When the 180° domain boundary on (31-40) in wurtzite CdSe (IDB* wall with one kink per 3.5 unit cells, moving by kink propagation, +3% biaxial strain in the basal plane) is calculated with HSE06 on r²SCAN+rVV10 geometries (remark: not checked against measurements), the E$_{DW}$ is 74.4 mJ/m² and the domain-wall migration barrier per unit area is 34.8 mJ/m².
We ran r²SCAN ΔSCF on r²SCAN+rVV10 geometries on a C atom (in C5H7O2; bonded to 2 C and O) of reacted acetylacetone (enol) (split into C5H7O2 (on Al and N) and H (on N)) on bare AlN(10-10) (coverage 1.08 per nm²) (remark: its lab check passed, but had no case like this; other products may be lower) and found that its C 1s BE (vs. E$_{vac}$ of the adsorbate-free surface, one-point calibration to experiment) is 290.30 eV.
We ran RPBE//rev-vdW-DF2 on the reaction Hf(NH2)Br* → Hf(NH2)* + Br* on Hf/N-terminated HfN(100) (remark: this method puts whole depositions too far uphill; the program warned about an electronic state) and found that its reaction energy for separately adsorbed reactants and products is 0.82 eV.
We ran ωB97M-V/SMD//B3LYP-D4 with no outer waters on I⁻ coordination to aqueous [Ni(H$_2$O)$_6$]²⁺ forming [NiI(H$_2$O)$_5$]⁺ and releasing H$_2$O (remark: this method missed its lab check; the method's mean absolute error on like measurements is 8.1 log units) and found that its log stability constant (log₁₀ K) at 25 °C is 3.8 and its standard reaction free energy ΔG° at 25 °C is -21.6 kJ/mol.
We ran r²SCAN+rVV10 on B1-phase Al$_{0.75}$Sc$_{0.25}$N with Gd occupying 12.5% of cation sites (cell and ions relaxed to zero stress, single Al$_{30}$Sc$_{12}$Gd$_6$N$_{48}$ SQS cell) (remark: not checked against measurements) and found that its lattice parameter a is 4.338 Å.
When the ZrF(NH$_2$)⁻ + F dissociation channel of electron attachment to an isolated ZrF$_2$(NH$_2$) molecule is calculated with r²SCAN-D4//ωB97X-D3(BJ) (remark: not checked against measurements), the E$_{th}$ (thermochemical, 0 K) is 6.44 eV.
When an In atom (bonded to 4 O; to 5 O without the defect; 1.59 Å from the defect) at an O vacancy holding one H (charge -1; as H on metal; the missing O was bonded to 1 In, 1 Ga and 2 Zn; nearest metals Zn at 1.6 Å, In at 1.6 Å, Zn at 2.1 Å, Zn at 2.4 Å and Ga at 2.9 Å) in amorphous multicomponent oxide with In, Ga and Zn cations in a mole ratio of 1:1:4 is calculated with r2SCAN (remark: not checked against measurements; a learned potential made the glass; it may ionize in a larger cell; metals trap two of the electrons, and in HSE06 such forms are almost never as stable as charge +1; without the cell's charged background, about 0.2 eV higher per unit of positive charge; with the core hole its sign may differ), the In 1s XPS binding energy shift (initial-state approximation) referenced to the mean of all In sites in the defect-free film is 0.14 eV and the In 1s binding energy shift without final-state effects, relative to the same atom in the absence of the defect is 0.42 eV.
We ran RPBE on As migration by the vacancy mechanism in rock-salt ZrN (space group Fm-3m) (path: the lowest for long-range travel, on N's site, paired with a vacancy of N) (remark: a rival form or path lies close; not checked against measurements) and found that its ΔP$_{min}$, lowest principal value of the transition-state elastic dipole tensor less the orientational average of the ground-state one (P > 0 for expansion) is -12.3 eV, its middle eigenvalue of ΔP = P$_{saddle}$ − ⟨P$_{ground}$ state⟩, with ⟨ ⟩ the average over orientations (positive for lattice expansion) is 1.5 eV and its ΔP$_{max}$, largest principal elastic dipole of the transition state after subtracting the orientation-averaged ground-state dipole (positive for dilatation of the crystal) is 30.1 eV.